First-principles data

Ir6MnW in #187 was studied in r2SCAN, where its shear elastic modulus equals 178 GPa, its Young's modulus equals 453 GPa, its Poisson's ratio equals 0.27, its ρ_calc equals 20.3 g/cm3, its K equals 333 GPa and its universal anisotropy equals 0.17.

RhCoCa3O6 in #2 was studied in r²SCAN+U, where its shear elastic modulus equals 56.4 GPa, its Young's modulus equals 147 GPa, its Poisson's ratio equals 0.31, its ρ_calc equals 4.81 g/cm3, its K equals 126 GPa and its universal anisotropy equals 0.42.

Within r2SCAN, Zn10LaSr in #47 is found to have a shear elastic modulus of 40.2 GPa, a Young's modulus of 102 GPa, a Poisson's ratio of 0.27, a ρ_calc of 6.76 g/cm3, a K of 71.8 GPa and a universal anisotropy of 0.56.

AgLaCaSe3 in #63 was studied in r²SCAN+rVV10, where its shear elastic modulus equals 14.8 GPa, its Young's modulus equals 40.2 GPa, its Poisson's ratio equals 0.36, its ρ_calc equals 5.57 g/cm3, its K equals 47.6 GPa and its universal anisotropy equals 8.2.